Cu2Bi2SbNCl2 (R3m), at 1.5 GPa by rVV10 → D(E) averaged from about 0.2 eV below to about 0.2 eV above E_F 0.503 states/eV per atom
Ti3Mo2Cu5 (P3m1) by DFT-PBEsol → D(E) averaged from about 0.2 eV below to about 0.2 eV above E_F 0.954 states/eV per atom
Zr3BiN (No. 63) by revTPSS → D(E) averaged from about 0.2 eV below to about 0.2 eV above E_F 0.600 states/eV per atom
hafnium ditelluride (No. 164) by PBE+D3(BJ) → D(E) averaged from about 0.2 eV below to about 0.2 eV above E_F 0.301 states/eV per atom, average v_F 5.072 10⁵ m/s
AgCu2Sn (Pm), -1.6% uniaxial strain along [010] by DFT (LDA) → D(E) averaged from about 0.2 eV below to about 0.2 eV above E_F 0.245 states/eV per atom, strain energy per atom 1.003 meV atom⁻¹, σ (uniaxial, tension positive) -1.534 GPa
MgZrH6 (R-3m) by BLYP (remark: doubtful: the k-mesh, or the interpolation on it, may be too coarse) → D(E) averaged from about 0.2 eV below to about 0.2 eV above E_F 0.033 states/eV per atom
CsCl-type SiRu (No. 221), +0.8% biaxial strain parallel to (001) by AM05 (remark: doubtful) → D(E) averaged from about 0.2 eV below to about 0.2 eV above E_F 0.117 states/eV per atom
IrRhAg6 (No. 187) by DFT-PBEsol → D(E) averaged from about 0.2 eV below to about 0.2 eV above E_F 0.876 states/eV per atom
Fe4CoMnNi2 (P4/mmm) by DFT-PBE → D(E) averaged from about 0.2 eV below to about 0.2 eV above E_F 1.233 states/eV per atom, spin polarization P close to the Fermi level -47.32 %, highest spin magnetic moment among all atomic sites 2.683 μ_B
GdPtHgMg (No. 216) by PBEsol+U → D(E) averaged from about 0.2 eV below to about 0.2 eV above E_F 0.565 states/eV per atom, average v_F 6.937 10⁵ m/s, spin polarization P close to the Fermi level 1.57 %, highest spin magnetic moment among all atomic sites 7.080 μ_B
NbWSe4 (No. 187), +1.2% biaxial strain parallel to (0001) by PBE+D3(BJ) → D(E) averaged from about 0.2 eV below to about 0.2 eV above E_F 0.469 states/eV per atom, strain energy per atom 3.548 meV atom⁻¹, average in-plane normal stress (+ tensile, − compressive) 2.458 GPa
NiAl5 (Amm2) by AM05 → D(E) averaged from about 0.2 eV below to about 0.2 eV above E_F 0.436 states/eV per atom
Ta2CN (P3m1), -3% biaxial strain in the (0001) plane, other dimensions held by DFT (r2SCAN) → D(E) averaged from about 0.2 eV below to about 0.2 eV above E_F 0.503 states/eV per atom, average v_F 3.985 10⁵ m/s, strain energy per atom 38.96 meV atom⁻¹, average in-plane normal stress (+ tensile, − compressive) -16.24 GPa
ZrCo2Sn (No. 225), in the TiCo2Sn lattice by DFT-PBEsol → D(E) averaged from about 0.2 eV below to about 0.2 eV above E_F 0.553 states/eV per atom, average v_F 2.566 10⁵ m/s, spin polarization P close to the Fermi level -10.82 %, Hill shear modulus 105.4 GPa, E_Hill 278.5 GPa, elastic tensor component C11 361.3 GPa
WCrGe2Si2 (Amm2), +2% biaxial strain in the (100) plane by DFT-PBE → D(E) averaged from about 0.2 eV below to about 0.2 eV above E_F 0.212 states/eV per atom, strain energy per atom 13.84 meV atom⁻¹, average in-plane normal stress (+ tensile, − compressive) 7.742 GPa
B2 TiCu, in the TiRu lattice by r2SCAN+rVV10 → D(E) averaged from about 0.2 eV below to about 0.2 eV above E_F 0.549 states/eV per atom, average v_F 3.988 10⁵ m/s, spin polarization P close to the Fermi level -11.85 %, highest spin magnetic moment among all atomic sites 0.660 μ_B
ordered Hf0.5Zr0.5Se2 (No. 123) by RPBE (remark: doubtful) → D(E) averaged from about 0.2 eV below to about 0.2 eV above E_F 0.305 states/eV per atom
terbium dihydride (No. 225), -2.25% biaxial strain parallel to (111) by DFT-PBEsol (remark: not the ground state; doubtful: the cells may differ in a second way, such as a distortion that only some of them made, so their differences needn't come from the stated change) → D(E) averaged from about 0.2 eV below to about 0.2 eV above E_F 2.628 states/eV per atom
TiBiFe2O6 (R3) by DFT-PBEsol → D(E) averaged from about 0.2 eV below to about 0.2 eV above E_F 0.779 states/eV per atom, spin polarization P close to the Fermi level 17.95 %, highest spin magnetic moment among all atomic sites 3.540 μ_B
TaPdGe (No. 189) by DFT-PBE → D(E) averaged from about 0.2 eV below to about 0.2 eV above E_F 0.821 states/eV per atom
In (I4/mmm), +3.6% biaxial strain in the (001) plane by PBE+D3(BJ) → D(E) averaged from about 0.2 eV below to about 0.2 eV above E_F 0.484 states/eV per atom, average v_F 14.31 10⁵ m/s, average in-plane normal stress (+ tensile, − compressive) 0.645 GPa
ZrVSe2Te2 (No. 6), sheared by +6.75% between the [010] and [001] axes by PBE+D3(BJ) → D(E) averaged from about 0.2 eV below to about 0.2 eV above E_F 0.531 states/eV per atom, spin polarization P close to the Fermi level 57.09 %, highest spin magnetic moment among all atomic sites 1.343 μ_B, strain energy per atom 10.19 meV atom⁻¹, shearing stress (τ) 1.978 GPa
Hg2ZnSe2Te (No. 71) by WC → D(E) averaged from about 0.2 eV below to about 0.2 eV above E_F 0.461 states/eV per atom
Cu3In4Sn (P4mm) by PBE+D3(BJ) (remark: doubtful) → D(E) averaged from about 0.2 eV below to about 0.2 eV above E_F 0.432 states/eV per atom